Simulation summary

| Crystal | Space group | Case | Functional | Remark | Result |
|---|---|---|---|---|---|
| B₂H₆ adsorbed on an amorphous Al₂O₃ surface carrying 7.2 F per nm² | - | not dissociated, surface concentration 0.90E14 cm-2 | r²SCAN+rVV10 | one small patch, and a learned potential made the glass; the surface is metastable, as it has a lower form | surface deformation energy 0.11 eV; distortion energy of the adsorbate, E_dist,ads 0.05 eV; interaction energy of the strained adsorbate and surface in the distortion/interaction analysis -0.73 eV; adsorption energy contribution from nonlocal vdW correlation -0.17 eV |
| borosilicate glass with four B to 15 Si (modelled as Si30B8O72) | - | reaction B-O + NH3 → B-NH2 + H-O of one molecule with one B-O bond, at the bond with the lowest transition state found | PBE0-D3(BJ) on r²SCAN+rVV10 geometries | barely checked against measurements; the glass is a bond-switching model; probably about 0.2 eV too low, to judge by coupled cluster on molecules | E_act with respect to the molecule's most favorable state next to the bond 1.40 eV |
| monoclinic HfO2 | P21/c | Co on Hf's site, charge -1, spin 2, about C1 symmetry, nucleus: Co with 5 O at 1.92 to 2.26 Å, part of the defect and with the most spin | PBEsol on HSE06 geometries | not checked against measurements; the sign means little, as η is near 1 | ⁵⁹Co NQCC 149 MHz |
| gas-phase dissociation APTES → CH3CH2OSi(CH2CH2CH2)(OCH2CH3)2 + NH2 | - | parent molecule: (3-aminopropyl)triethoxysilane | ωB97M-V//ωB97X-D3(BJ) | not checked against measurements | ΔE_diss(0 K) 3.66 eV |
| the reaction cyclo[CCCHCH(O)CHCH]* → CCHCH(O)CHCHC* on Ru(10-15) | - | - | optB88-vdW//rev-vdW-DF2 | the same calculation in rev-vdW-DF2 missed its lab check | forward barrier E_a,fwd, referenced to the adsorbed reactant 0.90 eV |
| rock salt AlN with Mg on 33.3% of the cation sites and Ta on 16.7% of the cation sites | - | stress-free, one quasi-random Al24Mg16Ta8N48 cell | r²SCAN+rVV10 | this method missed its lab check | ΔE vs. wurtzite (B4) 2.7 meV per formula unit |
| a free-standing (112) film of 8 cation layers cut from tetragonal (P42/nmc) Hf0.5Zr0.5O2 | - | indexed on a 3.6 × 3.6 × 5.2 Å cell, Hf and Zr in alternate planes, with 1 H2O taken up on each face per 37 Å² cell | r²SCAN+rVV10 | not checked against measurements; it may have no barrier to the lower form; sensitive to the arrangement of H; only metastable | vertical distance from cation layer 7 to cation layer 8, counted from the face where the vacuum level is higher 1.668 angstrom |
| a Si dangling bond (backed by three O) near the interface of SiO2 on Si(110) | - | 4.3 Å into the amorphous SiO2 from interface 2 | HSE06 hybrid DFT | one site in one model; this method missed its lab check | thermodynamic transition level ε(+1/0) relative to the Si valence band maximum 0.85 eV |
| hydrogenated amorphous silicon carbonitride (SiCN:H) with 21% H (modelled as Si46N32C26H28) | - | one CH4 molecule, at one cell's lowest site, centred 2.3 Å from the nearest atom of the undisturbed glass, closest contact H to H 1.98 Å, at rest | r²SCAN+rVV10 | the glass is a bond-switching model; for the intact gas, which may also react with the glass | net Bader charge on the molecule -0.01 e; maximum intramolecular bond length d_max 1.093 angstrom; max. glass-atom displacement 0.16 angstrom; ΔE_strain of the amorphous host 0.04 eV |
| splitting of a free RhF₂Cl molecule into neutral RhF₂ and Cl fragments | - | - | B2GP-PLYP-D3(BJ)//ωB97X-D3(BJ) | not checked against measurements | ΔE_diss(0 K) 1.98 eV |
| vacant O site near the boundary between a nitrided SiO₂ film and the polar faces of the 4H polytype of SiC | - | nitrided SiO₂/4H-SiC(0001) interface 1 (Si face), 3.0 Å into the a-SiO₂, site coordinated by 2 Si | HSE06 hybrid DFT | one site in one model; a metastable level; this method missed its lab check | (+1/0) charge transition level above the VBM of 4H-SiC 0.45 eV; depth of the +1/0 charge transition level below the conduction band edge of 4H-SiC 2.69 eV; (+1/0) charge transition level above the VBM of amorphous SiO₂ 2.98 eV; E_CBM(a-SiO₂) − ε(+1/0) 4.49 eV |
| Rh_3 on H-terminated Ge(100)-(2×1), one H per dimer atom | - | putative global minimum, including any reaction with the surface | r²SCAN+rVV10 | it reacts with the surface, and a lower structure may well be missing | smallest Rh-Rh separation within the cluster 2.93 angstrom; distance to the nearest surface H atom 1.62 angstrom; total Bader charge of the cluster -1.17 e; Hirshfeld-partitioned net spin moment on the supported cluster 0.3 μ_B; cluster/support interaction energy with the isolated cluster kept at its adsorbed geometry (positive for attraction) 11.29 eV |